A recoiling O atom in HfO2 (monoclinic baddeleyite structure, axes a < b < c, β = 99°, bonded to 3 Hf, 192-atom cell at 0 K, kicked along [0.79 -1 0.68], 33° from pointing at a bonded neighbour, on a line that passes 1.0 Å from the O atom 2.6 Å ahead, one trajectory after a recoil of 29.7 eV) was studied in r2SCAN molecular dynamics, where its time of maximum potential energy equals 46.0 fs, its distance between the recoiling atom and its original site at the time of maximum PE equals 4.11 Å, its shortest Hf-Hf interatomic distance in the supercell during the trajectory equals 3.00 Å, its minimum Hf–O distance reached in the cell equals 1.38 Å and its shortest O-O interatomic distance in the supercell during the trajectory equals 1.54 Å.